{"compound": "pseudomorphic Pt bilayer on the Ir(111) surface", "method": "r2SCAN+rVV10", "remark": "the added element's arrangement is assumed", "Pt d-band center relative to E_F, topmost layer [eV]": -2.44}